First-principles data

1. Sb1 Sn1 Ti6 (Amm2): r²SCAN field gradient Vzz (Sn) 2.87 ×10²¹ V/m², field gradient's asymmetry (Sn) 0.67, field gradient Vzz (Sb) 3.67 ×10²¹ V/m², field gradient's asymmetry (Sb) 0.55, quadrupole coupling size (Sb) 48.2 MHz, highest NQR line (Sb) 13.7 MHz
2. As1 Ba1 Cr2 O10 (P-1): r²SCAN field gradient Vzz (Ba) 5.39 ×10²¹ V/m², field gradient's asymmetry (Ba) 0.59, quadrupole coupling size (Ba) 30.8 MHz, highest NQR line (Ba) 16.2 MHz, field gradient Vzz (As) -13.2 ×10²¹ V/m², field gradient's asymmetry (As) 0.57
3. C10H10FNO3S (P-1): r2SCAN+rVV10 field gradient Vzz (N) -6.66 ×10²¹ V/m², field gradient's asymmetry (N) 0.38, quadrupole coupling size (N) 3.29 MHz, highest NQR line (N) 2.79 MHz, field gradient Vzz (S) -19.9 ×10²¹ V/m², field gradient's asymmetry (S) 0.39
4. Al1 Pd5 Sc6 (Cmmm): r²SCAN field gradient Vzz (Al) -0.83 ×10²¹ V/m², field gradient's asymmetry (Al) 0.63, quadrupole coupling size (Al) 2.94 MHz, highest NQR line (Al) 0.828 MHz